ωB97M-V//ωB97X-D3(BJ) predicts that gaseous SiCl2(C2H4) (name: dichloro(ethylene)silicon) has a C 2p share of the extra electron's orbital in the rearranged anion of 44 %, a Si 3p share of the extra electron's orbital in the rearranged anion of 31 %, a Cl 3p share of the extra electron's orbital in the rearranged anion of 8 %, a Si 3s share of the extra electron's orbital in the rearranged anion of 7 %, a H 1s share of the extra electron's orbital in the rearranged anion of 5 % and a root-mean-square radius of the extra electron's orbital in the rearranged anion of 2.1 Å. ωB97M-V//ωB97X-D3(BJ) gives gaseous Ru(allyl)2(cod) (name: bis(allyl)(1,5-cyclooctadiene)ruthenium) (remark: the ion is at best metastable) a C 2p share of the extra electron's orbital in the rearranged anion of 47 %, a Ru 4d share of the extra electron's orbital in the rearranged anion of 41 % and a root-mean-square radius of the extra electron's orbital in the rearranged anion of 2.1 Å.